DFT results

Q: What does rev-vdW-DF2 on r²SCAN+rVV10 geometries give for the reaction Si-O + HF → Si-F + H-O of one molecule with one Si-O bond in amorphous porous organosilicate (SiCOH) with a 2:3 molar ratio of methyl groups to silicon (Si₂₇C₁₈O₄₅H₅₄ structural model) (one bond chosen as representative, 1.62 Å long, coordination 3 O + 1 C at the attacked Si and 2 Si at the leaving O, angle at that O 141°) (remark: the same calculation in r2SCAN+rVV10 missed its lab check on reaction energies; the glass is a bond-switching model)?
A: The Δ_rE relative to the infinitely separated molecule and glass, negative if exoergic is -0.09 eV.

Task: estimate the r²SCAN + spin-orbit coupling result for ZrCuSi (Pnma) (r2SCAN structure, axes b < a < c).
Answer: ⟨v_F⟩ 3.89 ×10⁵ m/s

Task: estimate the HSE06 ΔSCF on r²SCAN+rVV10 geometries result for an Al atom (in AlCl2; bonded to 2 Cl, and to 2 O of the surface) of the adsorbed product of the step O-H* + AlCl3 → O-AlCl2* + HCl on (101)-oriented α-cristobalite SiO₂ with a single-silanol surface concentration of 4.9 × 10¹⁴ cm⁻² (areal coverage of 0.61 per square nanometer) (remark: not checked against measurements; the product may have lower forms).
Answer: aluminum 2p3/2 core-electron binding energy shift (ΔCEBE) from Al bonded to 3 Cl in gaseous AlCl₃ -1.64 eV

Q: What does HSE give for scandium-doped tetragonal Hf₀.₅Zr₀.₅O₂ (space group P42/nmc) with Sc on 12.5% of its cation sites and compensating vacancies on 3.12% of its O sites (zero pressure, one Hf₁₄Zr₁₄Sc₄O₆₂ SQS) (remark: not checked against measurements)?
A: The shortest lattice parameter of the pseudocubic cell is 5.063 angstrom, the length of the middle pseudocubic axis is 5.066 angstrom and the largest of the three pseudocubic cell lengths is 5.142 angstrom.

Task: estimate the ωB97M-V//r²SCAN+rVV10 result for the reaction Hf(NMe2)4 → HfC8H24N4(H)* (in which the surface's O-H bond parts, with what it took from the surface in brackets; Hf(NMe2)4 = tetrakis(dimethylamido)hafnium) at a full inhibitor layer of butanethiol (bound by BuSH + OH* → C4H9S* + H2O; 3.3 per nm²), less one molecule per cell, on amorphous HfO2 with 6.7 OH per nm² (1.19 nm² cell) (remark: not checked against measurements; from a constrained structure, not a true saddle; one patch of a glass that a learned potential made).
Answer: apparent activation energy relative to the separated reactants -1.18 eV and shift of the transition-state energy by the inhibitor, inhibited less uninhibited surface, each at its best site 1.46 eV

Q: What does r²SCAN give for H interstitial in amorphous In-Ga-Zn-O (In:Ga:Zn = 4:2:3) (q = -1, O–H group with O–Zn = 1.96, 1.97 Å, O–In = 2.63 Å, H···O = 1.83 Å to the next O) (remark: a learned potential made the glass; this method's wavenumbers just missed their lab check)?
A: The harmonic O-H stretching frequency is 3363 cm^-1, the O-H bond length is 0.982 angstrom and the Q_B(H) is 0.61 e.

Q: What does scalar-relativistic Hartree-Fock give for the Ne + Re system (two neutral atoms in free space) (lowest-lying state found, central collision (b = 0), energy in the centre-of-mass frame) (remark: not checked against measurements)?
A: The distance of closest approach at 300 eV is 0.723 angstrom, the distance of closest approach at 1000 eV is 0.515 angstrom and the distance of closest approach at 3000 eV is 0.3523 angstrom.

Q: What does r²SCAN give for InAs (F-43m) at a substitutional Ge doping level of 2.8×10²⁰ cm⁻³ (As-site dopant fraction x = 1.56%) (periodically repeated neutral impurity, at the pure host's r2SCAN+rVV10 lattice constants, SOC not included) (remark: not checked against measurements)?
A: The computed band gap E_g of the undoped host is 0.134 eV.

Q: What does scalar-relativistic ωB97M-V give for an isolated pair of neutral Mn and Ta atoms (lowest electronic state found, relative to the separate atoms) (remark: not checked against measurements)?
A: The pair potential V(r) at r = 0.3 Å is 10045.2 eV, the pair potential V(r) at r = 0.35 Å is 6673.6 eV, the pair potential V(r) at r = 0.4 Å is 4519.2 eV, the pair potential V(r) at r = 0.45 Å is 3136.4 eV, the pair potential V(r) at r = 0.5 Å is 2237.1 eV and the pair potential V(r) at r = 0.6 Å is 1204.7 eV.

Q: What does HSE give for a Cd_{Si} center in GeSi₃ (P-4m2, tetragonal) (ordered alloy, Wyckoff position 2g with 2 Si and 2 Ge neighbors at an average distance of 2.38 Å)?
A: The Cd–Si nearest-neighbour bond length for charge 0 is 2.48 angstrom, the cadmium displacement from the lattice site in the 0 charge state is 0.12 angstrom, the Cd–Si nearest-neighbour bond length for charge -1 is 2.48 angstrom, the cadmium displacement from the lattice site in the -1 charge state is 0.09 angstrom, the Cd–Si nearest-neighbour bond length for charge -2 is 2.48 angstrom and the cadmium displacement from the lattice site in the -2 charge state is 0.06 angstrom.

Q: What does ωB97M(2)//PBE0-D3(BJ) give for the gas-phase reaction WH6 + H2O → WH5(OH) + H2 (remark: not checked against measurements)?
A: The ΔH_rxn at 298 K is -149.3 kJ/mol.

Q: What does LAK on r²SCAN geometries give for an O atom (bonded to 2 In and 1 Ga; 3.28 Å from the defect) at an O vacancy (charge 0; the missing O was bonded to 2 In and 1 Zn; nearest metals In at 1.7 Å, In at 2.0 Å, Zn at 2.6 Å, Ga at 3.4 Å and Ga at 3.7 Å) in non-crystalline InGaZnO₄ (remark: such values missed their lab check; a learned potential made the glass)?
A: The C_Q (e²qQ/h) of ¹⁷O is 4.04 MHz.